Computed values

compound  space group  case  functional  remark  result  experimental value
Ag₂In₂SeS₃  C2  Sm substitutional on Ag, Δμ at the growth limit of lowest defect ΔHf  r2SCAN+rVV10 with HSE06 band edges  further charges may be stable  formation energy with Fermi level in mid gap 1.83 eV  -
pyrochlore-type Sc2Si2O7  -  aluminum-on-silicon substitution (Al_Si)  r2SCAN with HSE06 band edges  further charges may be stable  emission width at 300 K (electron capture at charge 0) 0.72 eV  -
aktashite (Cu6Hg3As4S12)  -  vacancy on the copper sublattice (V_Cu), site 9b, x/a = 0.03, y/b = 0.6, z/c = 0  DFT-HSE06  -  transition level above valence band (0/-1) 0.04 eV; transition level below conduction band (0/-1) 1.21 eV  -
LuBi(BO3)2  R-3, rhombohedral  vacancy on the boron sublattice (V_B), under the most favorable growth conditions for the defect  r2SCAN with HSE06 band edges  -  formation energy with Fermi level at valence band top (charge +3) 1.97 eV; formation energy with Fermi level at valence band top (charge +2) 2.13 eV; formation energy with Fermi level at valence band top (charge +1) 2.83 eV; formation energy with Fermi level at valence band top (charge 0) 4.26 eV; formation energy with Fermi level at valence band top (charge -1) 5.74 eV; formation energy with Fermi level at valence band top (charge -2) 7.72 eV  -
kappa-phase Hf9Mo4Si(0001)  -  a half layer of Mo termination above 3 Hf  DFT-r2SCAN  -  work function 3.3 eV  -
ZnBeSe2  I-42d, tetragonal  hydrogen interstitial (H_i), under the most favorable growth conditions for the defect  r2SCAN with HSE06 band edges  -  formation energy with Fermi level at valence band top (charge +1) 0.87 eV; formation energy with Fermi level at valence band top (charge -1) 4.13 eV  -
NiCu2Zn(111)  P4/mmm, tetragonal  NiCu2Zn termination above NiCu2Zn  DFT-r2SCAN  -  surface energy 1.6 J/m2  -
m-HfO2  -  aluminum–sulfur defect pair (Al_Hf–S_O)  PBE0  the host may rearrange around Al_Hf–S_O(+5); Al_Hf–S_O(+5) may not be converged; a level of Al_Hf–S_O may be missing  transition level above valence band (+5/+3) 1.25 eV  -
wurtzite GaN  P63mc  Ca on Ga's site next to P on N's site  DFT-r2SCAN  Ca_Ga–P_N can rearrange into a lower defect  metastable transition level above valence band (+2/+1) -0.26 eV  -
C18H6F6N2O4  P21/c, monoclinic  sulfur-on-fluorine substitution (S_F), position 4e, fractional coordinates 0.33, 0.02, 0.72, with the crystal's decomposition phases as atomic reservoirs  r2SCAN+rVV10 with HSE06 band edges  -  formation energy with Fermi level in mid gap 1.81 eV  -
GaAs0.25P0.75  P63mc, hexagonal  randomly mixed alloy  DFT-HSE06  -  calculated band gap 2.0 eV  GaP0.75As0.25 (alloy, F-43m): band gap 2.12 eV (300 K, indirect, single-crystal epitaxial film, optical measurement)
BaCa14Mg(100)  Amm2, orthorhombic  Ca termination above 2 Ca, Ca and BaCa2Mg  DFT-r2SCAN  -  work function 3.0 eV  -
CaTi0.625V0.375O3  Pnma, orthorhombic  randomly mixed alloy  r2SCAN+U  -  volume 11 Å³/atom  -
berndtite (SnS2)  P-3m1, trigonal  aluminum-on-tin substitution (Al_Sn)  DD-RSH-CAM  further charges may be stable  transition level above valence band (+1/-1) 0.87 eV; transition level below conduction band (+1/-1) 1.82 eV  -
Ca2BiGaO6  P21/c  Cr on Bi's site, in equilibrium with the phases into which the crystal would decompose  r2SCAN with HSE06 band edges  -  formation energy with Fermi level at valence band top (charge +2) -0.94 eV; formation energy with Fermi level at valence band top (charge +1) 0.22 eV; formation energy with Fermi level at valence band top (charge 0) 2.03 eV; formation energy with Fermi level at valence band top (charge -1) 4.29 eV; formation energy with Fermi level at valence band top (charge -2) 7.18 eV  -
Ti3NbAl2C2  P3m1  (0001) surface, ending in Al over Ti, C, Ti, Al and Nb  DFT-r2SCAN  -  work function 4.2 eV  -
ZrNI  R-3m, rhombohedral  -  r2SCAN+rVV10  -  exfoliation energy 18.2 meV/Å²; exfoliation energy 37 meV/atom; layer ionisation energy 5.44 eV  -
CuAlTe2  I-42d, tetragonal  tellurium self-interstitial (Te_i)  r2SCAN+rVV10 with HSE06 band edges  -  zero phonon line (hole capture at charge -1) 1.49 eV; relaxation energy (hole capture at charge -1) 0.54 eV; mean phonon energy (hole capture at charge -1) 11 meV; lower bound on the Huang Rhys factor (hole capture at charge -1) 50.4; classical barrier to nonradiative capture (hole capture at charge -1) 0.42 eV; emission peak if radiative (hole capture at charge -1) 0.95 eV  -
HfZrO4  Pc, monoclinic  gallium–yttrium defect pair (Ga_Hf–Y_Hf), modeled as an ordered alloy  DFT-HSE06  the host may rearrange around Ga_Hf–Y_Hf(+1); the host may rearrange around Ga_Hf(+1)  binding energy (positive if they attract) (Ga_Hf(+1) + Y_Hf(0) → Ga_Hf–Y_Hf(+1)) 0.94 eV  -
TlTbSe2(10-14)  R-3m, rhombohedral  Se termination above TlTb, from the bulk band edges  r2SCAN+rVV10  4f levels left out  electron affinity 2.8 eV  -
NaNb3O8(110)  Ibam, orthorhombic  2 O termination above O and Na2Nb2, from the bulk band edges  DFT-r2SCAN  -  ionization energy 6.6 eV  -
2H-WSe2  P63/mmc, hexagonal  phosphorus–vacancy defect pair (P_Se–V_Se)  DFT-HSE06  -  binding energy (positive if they attract) (P_Se(0) + v_Se(0) → P_Se–v_Se(0)) 0.14 eV  -
diamond-cubic Ge  Fd-3m  B on Ge's site next to interstitial F  DFT-HSE06  -  net spin moment (charge 0) 0 μB; net spin moment (charge -2) 0 μB  -
Heusler LuPd2In(100)  -  LuIn termination above 2 Pd  DFT-r2SCAN  -  work function 3.5 eV  -
ZnAl2Te4(110)  I-4, tetragonal  a half layer of AlTe2 termination above Te  r2SCAN+rVV10  -  outer atoms move out from slab middle (Al) -0.54 Å  -
Cr3Si-type Mo3Al  -  Sn in dilute solid solution  DFT-r2SCAN  it replaces Al; with a chemical potential of -1.03 eV for the replaced atom  heat of solution from its element 0.26 eV  -
GdTl(100)  P4/mmm, tetragonal  a half layer of Gd termination above Tl  DFT-r2SCAN  -  moment within spheres of topmost atoms (Gd) 7.55 μB  -
W3CoB3(130)  Cmcm, orthorhombic  2 B termination above W2B  DFT-r2SCAN  -  surface energy 3.1 J/m2  -
NbS3-HP  -  -  r2SCAN+rVV10  -  volume 19 Å³/atom  -
B33 ZrAl(001)  -  ZrAl termination above ZrAl  DFT-r2SCAN  -  work function 3.8 eV  -
double perovskite Sr2InTaO6  -  nitrogen-on-oxygen substitution (N_O), on the 4e position, fractional coordinates 0.26, 0.71, 0.04  r2SCAN with HSE06 band edges  -  transition level above valence band (+3/+2) 0.83 eV; transition level below conduction band (+3/+2) 5.02 eV; transition level above valence band (+2/0) 1.70 eV; transition level below conduction band (+2/0) 4.14 eV; transition level above valence band (0/-1) 2.09 eV; transition level below conduction band (0/-1) 3.75 eV  -
SiC  -  P migration by the interstitial mechanism, 3C, charge +3  RPA+ on r2SCAN's orbitals  In r2SCAN a form with the displaced host atom further from the guest, or the host further rearranged, lies up to 0.5 eV below the lowest compact form; this method missed its lab check  migration barrier (in all three dimensions) 1.73 eV  -